hydrogen interstitial (H_i) in low-density amorphous InGaZnO4, density 5.53 g/cc, q = +1, O–H group with O–Ga = 1.95, 2.17 Å, O–Zn = 2.20 Å, H···O = 2.13 Å to the next O | DFT (r2SCAN) (remark: a learned potential made the glass; this method's wavenumbers just missed their lab check) | harmonic O-H stretch wavenumber: 3565 cm-1 | O-H bond length: 0.976 Å | Bader charge of H: 0.59 e
H interstitial in amorphous In-Ga-Zn-O (In:Ga:Zn = 4:1:1), charge +1, hydroxyl O bonded to In at 2.28, 2.41 and 2.48 Å, next O at 2.4 Å from H | DFT (r2SCAN) (remark: a learned potential made the glass; this method's wavenumbers just missed their lab check) | harmonic O-H stretch wavenumber: 3748 cm-1 | O-H bond length: 0.965 Å | Bader charge of H: 0.54 e
interstitial H in amorphous Ga-Zn oxide (Ga:Zn = 5:1), charge -1, as a hydroxyl whose O is bonded to Ga at 2.08 Å, Zn at 2.08 Å, Ga at 2.18 Å, with the next O 1.68 Å from H | DFT (r2SCAN) (remark: a learned potential made the glass; this method's wavenumbers just missed their lab check) | harmonic O-H stretch wavenumber: 3085 cm-1 | O-H bond length: 0.997 Å | Bader charge of H: 0.62 e
interstitial H in amorphous In-Ga-Zn oxide (In:Ga:Zn = 1:3:6), charge -1, as a hydroxyl whose O is bonded to Zn at 1.95 Å, Zn at 2.00 Å, Zn at 2.33 Å, with the next O 2.0 Å from H | DFT (r2SCAN) (remark: a learned potential made the glass; this method's wavenumbers just missed their lab check) | harmonic O-H stretch wavenumber: 3520 cm-1 | O-H bond length: 0.976 Å | Bader charge of H: 0.59 e
a-In-Ga-O (In:Ga = 2:1) containing an H_i defect, q = +1, O–H group with O–Ga = 1.99, 2.01 Å, O–In = 2.31 Å, H···O = 1.49 Å to the next O | DFT (r2SCAN) (remark: a learned potential made the glass; this method's wavenumbers just missed their lab check) | harmonic O-H stretch wavenumber: 2601 cm-1 | O-H bond length: 1.022 Å | Bader charge of H: 0.63 e
H interstitial in amorphous In-Ga-Zn-O (In:Ga:Zn = 1:4:1), charge: +1, geometry: hydroxyl, O–Ga: 1.94 Å, O–Zn: 2.04 Å, H to next O: 2.44 Å | DFT (r2SCAN) (remark: a learned potential made the glass; this method's wavenumbers just missed their lab check) | harmonic O-H stretch wavenumber: 3689 cm-1 | O-H bond length: 0.970 Å | Bader charge of H: 0.60 e
interstitial H in amorphous In-Ga-Zn oxide (In:Ga:Zn = 1:3:2), charge +1, as a hydroxyl whose O is bonded to Ga at 1.88 Å, Zn at 1.96 Å, with the next O 1.68 Å from H | DFT (r2SCAN) (remark: a learned potential made the glass; this method's wavenumbers just missed their lab check) | harmonic O-H stretch wavenumber: 3003 cm-1 | O-H bond length: 1.002 Å | Bader charge of H: 0.62 e
a-In-Ga-O (In:Ga = 1:5) containing an H_i defect, charge -1, hydroxyl O bonded to Ga at 1.89 and 1.91 Å, next O at 2.09 Å from H | DFT (r2SCAN) (remark: a learned potential made the glass; this method's wavenumbers just missed their lab check) | harmonic O-H stretch wavenumber: 3606 cm-1 | O-H bond length: 0.972 Å | Bader charge of H: 0.63 e
H interstitial in amorphous In-Ga-Zn-O (In:Ga:Zn = 3:2:1), charge: -1, geometry: hydroxyl, O–Ga: 1.92 Å, O–In: 2.13 Å, H to next O: 1.93 Å | DFT (r2SCAN) (remark: a learned potential made the glass; this method's wavenumbers just missed their lab check) | harmonic O-H stretch wavenumber: 3586 cm-1 | O-H bond length: 0.971 Å | Bader charge of H: 0.58 e
a-In-Zn-O (In:Zn = 1:1) containing an H_i defect, charge -1, hydroxyl O bonded to Zn at 2.04, 2.11 and 2.14 Å, next O at 2.02 Å from H | DFT (r2SCAN) (remark: a learned potential made the glass; this method's wavenumbers just missed their lab check) | harmonic O-H stretch wavenumber: 3557 cm-1 | O-H bond length: 0.974 Å | Bader charge of H: 0.59 e
H interstitial in amorphous In-Ga-Zn-O (In:Ga:Zn = 5:1:6), charge -1, hydroxyl O bonded to Zn at 1.99 and 2.05 Å, next O at 2.54 Å from H | DFT (r2SCAN) (remark: a learned potential made the glass; this method's wavenumbers just missed their lab check) | harmonic O-H stretch wavenumber: 3574 cm-1 | O-H bond length: 0.969 Å | Bader charge of H: 0.49 e
a-Ga-Zn-O (Ga:Zn = 1:1) containing an H_i defect, charge +1, hydroxyl O bonded to Zn at 1.96, 2.04 and 2.12 Å, next O at 1.9 Å from H | DFT (r2SCAN) (remark: a learned potential made the glass; this method's wavenumbers just missed their lab check) | harmonic O-H stretch wavenumber: 3467 cm-1 | O-H bond length: 0.979 Å | Bader charge of H: 0.60 e
interstitial H in amorphous In-Zn oxide (In:Zn = 1:3), charge +1, as a hydroxyl whose O is bonded to Zn at 2.09 Å, In at 2.19 Å, In at 2.34 Å, with the next O 1.91 Å from H | DFT (r2SCAN) (remark: a learned potential made the glass; this method's wavenumbers just missed their lab check) | harmonic O-H stretch wavenumber: 3336 cm-1 | O-H bond length: 0.986 Å | Bader charge of H: 0.60 e
a-In-Zn-O (In:Zn = 1:2) containing an H_i defect, q = +1, O–H group with O–Zn = 2.07 Å, O–In = 2.16, 2.20 Å, H···O = 2.45 Å to the next O | DFT (r2SCAN) (remark: a learned potential made the glass; this method's wavenumbers just missed their lab check) | harmonic O-H stretch wavenumber: 3724 cm-1 | O-H bond length: 0.966 Å | Bader charge of H: 0.56 e
a-In-Zn-O (In:Zn = 2:1) containing an H_i defect, hydrogen forming a hydroxyl on oxygen bound to Zn, In and Zn at 2.05, 2.21 and 2.30 Å, closest other O 1.73 Å from H, charge state +1 | DFT (r2SCAN) (remark: a learned potential made the glass; this method's wavenumbers just missed their lab check) | harmonic O-H stretch wavenumber: 3115 cm-1 | O-H bond length: 0.996 Å | Bader charge of H: 0.61 e
interstitial H in amorphous In-Zn oxide (In:Zn = 5:1), charge -1, as a hydroxyl whose O is bonded to Zn at 2.03 Å, In at 2.18 Å, In at 2.36 Å, with the next O 1.62 Å from H | DFT (r2SCAN) (remark: a learned potential made the glass; this method's wavenumbers just missed their lab check) | harmonic O-H stretch wavenumber: 3004 cm-1 | O-H bond length: 1.000 Å | Bader charge of H: 0.62 e
H interstitial in amorphous In-Ga-Zn-O (In:Ga:Zn = 1:1:4), charge -1, hydroxyl O bonded to Zn at 2.04, 2.16 and 2.19 Å, next O at 2.78 Å from H | DFT (r2SCAN) (remark: a learned potential made the glass; this method's wavenumbers just missed their lab check) | harmonic O-H stretch wavenumber: 3760 cm-1 | O-H bond length: 0.964 Å | Bader charge of H: 0.54 e
interstitial H in amorphous In-Ga-Zn oxide (In:Ga:Zn = 4:2:3), charge +1, as a hydroxyl whose O is bonded to Zn at 2.02 Å, Zn at 2.05 Å, In at 2.30 Å, with the next O 1.68 Å from H | DFT (r2SCAN) (remark: a learned potential made the glass; this method's wavenumbers just missed their lab check) | harmonic O-H stretch wavenumber: 3158 cm-1 | O-H bond length: 0.993 Å | Bader charge of H: 0.61 e
a-In-Ga-O (In:Ga = 3:1) containing an H_i defect, q = -1, O–H group with O–Ga = 2.03 Å, O–In = 2.29, 2.32 Å, H···O = 2.4 Å to the next O | DFT (r2SCAN) (remark: a learned potential made the glass; this method's wavenumbers just missed their lab check) | harmonic O-H stretch wavenumber: 3724 cm-1 | O-H bond length: 0.966 Å | Bader charge of H: 0.57 e
interstitial H in amorphous In-Ga-Zn oxide (In:Ga:Zn = 2:1:1), charge -1, as a hydroxyl whose O is bonded to Ga at 1.92 Å, Zn at 2.03 Å, In at 2.35 Å, with the next O 2.05 Å from H | DFT (r2SCAN) (remark: a learned potential made the glass; this method's wavenumbers just missed their lab check) | harmonic O-H stretch wavenumber: 3536 cm-1 | O-H bond length: 0.975 Å | Bader charge of H: 0.60 e
H interstitial in amorphous In-Ga-Zn-O (In:Ga:Zn = 2:1:3), q = +1, O–H group with O–Zn = 2.03, 2.19 Å, O–In = 2.27 Å, H···O = 1.96 Å to the next O | DFT (r2SCAN) (remark: a learned potential made the glass; this method's wavenumbers just missed their lab check) | harmonic O-H stretch wavenumber: 3574 cm-1 | O-H bond length: 0.974 Å | Bader charge of H: 0.59 e
interstitial H in amorphous In-Zn oxide (In:Zn = 1:5), charge -1, as a hydroxyl whose O is bonded to Zn at 1.98 Å, Zn at 2.01 Å, Zn at 2.08 Å, with the next O 1.71 Å from H | DFT (r2SCAN) (remark: a learned potential made the glass; this method's wavenumbers just missed their lab check) | harmonic O-H stretch wavenumber: 3077 cm-1 | O-H bond length: 0.996 Å | Bader charge of H: 0.61 e
interstitial H in amorphous In-Ga-Zn oxide (In:Ga:Zn = 3:1:2), charge +1, as a hydroxyl whose O is bonded to In at 2.25 Å, In at 2.27 Å, In at 2.51 Å, with the next O 2.03 Å from H | DFT (r2SCAN) (remark: a learned potential made the glass; this method's wavenumbers just missed their lab check) | harmonic O-H stretch wavenumber: 3492 cm-1 | O-H bond length: 0.979 Å | Bader charge of H: 0.58 e
H interstitial in amorphous In-Ga-Zn-O (In:Ga:Zn = 3:1:1), q = +1, O–H group with O–Ga = 1.93, 2.11 Å, O–In = 2.62 Å, H···O = 1.91 Å to the next O | DFT (r2SCAN) (remark: a learned potential made the glass; this method's wavenumbers just missed their lab check) | harmonic O-H stretch wavenumber: 3421 cm-1 | O-H bond length: 0.983 Å | Bader charge of H: 0.61 e
a-Ga-Zn-O (Ga:Zn = 2:1) containing an H_i defect, charge: -1, geometry: hydroxyl, O–Ga: 1.88 Å, O–Zn: 2.01 Å, H to next O: 2.23 Å | DFT (r2SCAN) (remark: a learned potential made the glass; this method's wavenumbers just missed their lab check) | harmonic O-H stretch wavenumber: 3666 cm-1 | O-H bond length: 0.969 Å | Bader charge of H: 0.59 e
interstitial H in amorphous Ga2O3, charge -1, as a hydroxyl whose O is bonded to Ga at 1.86 Å, Ga at 1.88 Å, with the next O 1.41 Å from H | DFT (r2SCAN) (remark: a learned potential made the glass; this method's wavenumbers just missed their lab check) | harmonic O-H stretch wavenumber: 2050 cm-1 | O-H bond length: 1.057 Å | Bader charge of H: 0.65 e
H interstitial in amorphous In-Sn-Zn-O (In:Sn:Zn = 1:1:1), q = -1, O–H group with O–Zn = 1.93, 2.05 Å, O–In = 2.42 Å, H···O = 1.49 Å to the next O | DFT (r2SCAN) (remark: a learned potential made the glass; this method's wavenumbers just missed their lab check) | harmonic O-H stretch wavenumber: 2793 cm-1 | O-H bond length: 1.008 Å | Bader charge of H: 0.60 e
interstitial H in amorphous In-Ga-Zn oxide (In:Ga:Zn = 10:1:1), charge +1, as a hydroxyl whose O is bonded to In at 2.12 Å, In at 2.27 Å, In at 2.31 Å, with the next O 1.64 Å from H | DFT (r2SCAN) (remark: a learned potential made the glass; this method's wavenumbers just missed their lab check) | harmonic O-H stretch wavenumber: 2980 cm-1 | O-H bond length: 1.002 Å | Bader charge of H: 0.63 e
H interstitial in amorphous In-Ga-Zn-O (In:Ga:Zn = 2:3:1), charge -1, hydroxyl O bonded to In at 2.22, 2.23 and 2.27 Å, next O at 1.81 Å from H | DFT (r2SCAN) (remark: a learned potential made the glass; this method's wavenumbers just missed their lab check) | harmonic O-H stretch wavenumber: 3247 cm-1 | O-H bond length: 0.989 Å | Bader charge of H: 0.61 e
interstitial H in amorphous Ga-Zn oxide (Ga:Zn = 1:5), charge +1, as a hydroxyl whose O is bonded to Ga at 1.89 Å, Zn at 2.00 Å, Zn at 2.09 Å, with the next O 1.54 Å from H | DFT (r2SCAN) (remark: a learned potential made the glass; this method's wavenumbers just missed their lab check) | harmonic O-H stretch wavenumber: 2660 cm-1 | O-H bond length: 1.019 Å | Bader charge of H: 0.64 e
a-In-Ga-O (In:Ga = 1:1) containing an H_i defect, charge -1, hydroxyl O bonded to Ga at 1.81 and 1.90 Å, next O at 1.54 Å from H | DFT (r2SCAN) (remark: a learned potential made the glass; this method's wavenumbers just missed their lab check) | harmonic O-H stretch wavenumber: 2671 cm-1 | O-H bond length: 1.016 Å | Bader charge of H: 0.65 e
H interstitial in amorphous In-Ga-Zn-O (In:Ga:Zn = 1:1:2), q = +1, O–H group with O–Zn = 2.10 Å, O–In = 2.19, 2.25 Å, H···O = 2.09 Å to the next O | DFT (r2SCAN) (remark: a learned potential made the glass; this method's wavenumbers just missed their lab check) | harmonic O-H stretch wavenumber: 3590 cm-1 | O-H bond length: 0.975 Å | Bader charge of H: 0.60 e